DFT results

With RPA, on RPBE's structures, we obtain for the (100) facet of MgCd₂O₃ in Cmc2₁ (sites: 1) a RPA adsorption energy of H of -0.12 eV.
With r²SCAN, we obtain for the (221) facet of cubic ZrOS an E_surf of 0.95 J/m2.
With r²SCAN, we obtain for YZnGe in P6₃/mmc a modulus of rigidity (G) of 62 GPa and a Young's modulus (Y) of 150 GPa.
With r2SCAN+rVV10, we obtain for Sn₅SbTe₄ in I4/mmm a volume of 30.9 A^3/atom.
With HSE06, we obtain for NaBi₄Cu₃W₈O₃₂ in P1̄ a calculated E_gap with SO coupling of 1.98 eV, a crystal density of 7.80 g cm⁻³ and a ΔE vs. competing phases of 23 meV atom⁻¹.
Calculations on the (110) surface of zinc-blende MgSe in F-43m with r²SCAN yield a ΔE_ads of undissociated H₂ at the r²SCAN level of -0.13 eV.
Calculations on the (001) facet of LaScPt in P4/nmm with r2SCAN+rVV10 yield a work function φ of 2.63 eV.
With HSE06, we obtain for TlBi₄Cu₃W₈O₃₂ in P1̄ a volume of 13.9 A^3/atom.
With r²SCAN, we obtain for a neutral vacant Zn site (VZn) in Zn₅Se₄S in R3m a change in net spin moment caused by a single vacancy of 0.00 μ_B.
With r2SCAN+rVV10, we obtain for the (201̄) facet of Sr₂Pd₂Sb in C2/c a work function φ of 3.19 eV.
With r²SCAN, we obtain for a Fe interstitial (Feᵢ) in AgTaO₃ in R3̄c a lattice volume expansion due to a single iron interstitial of 13.5 Å³.
Calculations on Lu₁₁Y₁₂TaO₂₆(O₂)₁₁ in P1 with HSE06 yield a calculated energy band gap of 5.11 eV.